DFT results

MVS run on AlRu2La2(100) [#71], 4.0 Å film finished: work function = 2.74 eV
PBEsol run on Ru2PtNiAl4 [P4mm], (110) surface, 8.5 Å film finished: work function = 4.88 eV
vdW-DF3-opt1 run on Ag2Pt5Mg(100) [#139], 5.9 Å film finished: work function = 5.24 eV
PBEsol run on ScNiP [Pnma], (001) surface, 3.5 Å film finished: work function = 2.83 eV
PBEsol run on Al5PtCo4(110) [#123], 4.0 Å film finished: work function = 4.78 eV
PBEsol run on PdIn2, (111) film, about 7 Å thick, with Al for the outermost In finished: work function = 4.16 eV
PBEsol run on Ni2Co3Fe(11-20) [#156], 3.7 Å film finished: work function = 4.48 eV
r2SCAN run on lanthanum dibromide (LaBr2), sulfur substitutional on bromine in a sheet, 1 in 24 (remark: doubtful: the cells may differ in a second way, such as a distortion that only some of them made, so their differences needn't come from the stated change) finished: work function = 4.01 eV
LDA run on CeTeCl, (001) slab, about 8 Å thick (remark: doubtful) finished: work function = 4.85 eV
r2SCAN+D3(BJ) run on Cu2P(111) [#225], 9.4 Å film finished: work function = 4.59 eV
HSE06 run on InZnRhZr(110) [#216], 9.1 Å film finished: work function = 4.17 eV
LDA run on CaAuAgIn [F-43m], (110) surface, 4.9 Å film finished: work function = 3.42 eV
PBEsol run on PbHgEu(10-10) [#186], 4.3 Å film finished: work function = 3.75 eV
HISS run on GaCuPt4(100) [#12], 11.0 Å film finished: work function = 5.74 eV
r2SCAN run on Bi2Zr6Mg(10-10) [#189], 20.2 Å film finished: work function = 3.48 eV
HSE06 run on Co6Nb5Ta2(10-11) [#166], 12.6 Å film finished: work function = 4.21 eV